DFT results

1. Cu (Fm-3m), Mn_Cu–Ti_Cu defect pair, 108-site supercell, 2.67 Å apart, on lattice sites 2.53 Å apart, sharing 4 host neighbours, antiparallel moments: RPBE on rescaled r2SCAN geometries (remark: the same calculation in r2SCAN missed its lab check on indium's pairs in Cu and Ag) binding energy of the complex (positive if association is favoured) -0.014 eV
2. AlRu (Pm-3m), randomly distributed substitutional Si on Al sites, 6.1 per 100 lattice sites, or 12% of the Al sites, atoms at rest, averaged over directions: PBEsol + Kubo-Greenwood residual (zero-temperature) resistivity 2.8 micro-ohm cm, specific residual resistivity of the defects ρ0/c 0.46 μΩ cm per % of sites
3. ordered Hf0.5Zr0.5O2 (Pc), N–Al defect pair (N(O)–Al(Zr)), polar orthorhombic phase, Hf and Zr in alternate (001) planes, charge -1, spin 1/2, on the O site with 1 Hf and 2 Zr at a mean 2.11 Å, about C1 symmetry, nucleus: Al with 5 O at 1.92 to 2.06 Å and 1 N at 1.97 Å, part of the defect, 1.97 Å from the atom with the most spin: HSE06 hybrid DFT ²⁷Al CQ -6.37 MHz, EFG asymmetry parameter η 0.45, local spin population from Voronoi analysis -0.003 electrons, integrated s spin density inside the atomic PAW sphere -0.004 electrons, p-orbital spin population in the atom's PAW sphere -0.004 electrons, atomic d spin population ρd (PAW sphere) 0.001 electrons
4. the reaction Rh(MeCp)(chd)* → Rh(cyclo[C(CH2)CHCHCHCH])(chd)* + H* on Rh(211) precovered with 7.9 O per nm², 1.78 nm² cell, chd: 1,3-cyclohexadiene: harmonic transition-state theory on optB88-vdW//rev-vdW-DF2 (remark: the same calculation in rev-vdW-DF2 missed its lab check on clean surfaces' barriers; the layer rearranges into a higher form than its reference, and a lower one may exist; may be too fast, as any rise to the separated fragments isn't counted) base-10 logarithm of the reaction probability per incident gas molecule at 300 °C, if not blocked by the layer -0.1
5. hydroxylated (001) surface of monoclinic ZrO2 with 7.5 bridging OH groups per nm², C atom (in C9H24N3Zr; bonded to 3 H and N; one of 3 alike) of the adsorbed product of the step O-H* + Zr(NEtMe)4 → O-Zr(NEtMe)3* + HNEtMe, coverage 0.93 per nm²: PBEsol ΔSCF on r2SCAN+rVV10 geometries (remark: its lab check passed, but had no case like this; the product may have lower forms) C 1s core-level binding energy (CLBE, from the surface's pre-adsorption vacuum level, aligned to one measured peak) 290.11 eV
6. bare monoclinic HfO2(-111), band of the symmetric Si-Cl stretch of Cl bonded to Si (mixed with the Si-Cl stretch of Cl bonded to Hf and Si; one mode per cell) at the reacting site after the step SiCl4 → SiCl3* + Cl*, 1.3 nm² cell: r2SCAN+rVV10 (remark: such values missed their lab check in r2SCAN+rVV10; the product may have lower forms) harmonic frequency 554 cm-1
7. alpha-Al2O3, vacancy–Y defect pair (V(O)–Y(Al)), in its lowest form at each charge: r2SCAN meta-GGA (remark: not checked against measurements) relaxation volume ΔV_rel of the 0 charge state 9.5 Å³, slope of the defect formation energy versus biaxial strain in the (001) plane (tensile positive) for charge state 0 -337 meV/%, lowest slope of formation energy vs. tensile strain among defect orientations, uniaxial stress along [100], charge 0 -125 meV/%, rate of change of the formation energy with uniaxial-stress tensile strain along [100], q = 0, highest value over orientations -113 meV/%
8. amorphous In-Zn-O with In:Zn = 1:3, Zn atom (bonded to 4 O; 3.99 Å from the defect) (the lower in coupling of 2 such) at an O vacancy with one H 3.0 Å away (charge -1; as H on metal; the missing O was bonded to 1 In and 3 Zn; the metals nearest to the vacant site are Zn at 1.4 Å, Zn at 1.5 Å, In at 2.1 Å, Zn at 2.5 Å and Zn at 3.2 Å): r2SCAN meta-GGA (remark: such values missed their lab check; a learned potential made the glass; it may ionize in a larger cell; metals trap two of the electrons, and in HSE06 such forms are almost never as stable as charge +1) ⁶⁷Zn quadrupole coupling constant (C_Q) -12.8 MHz, EFG asymmetry parameter η 0.65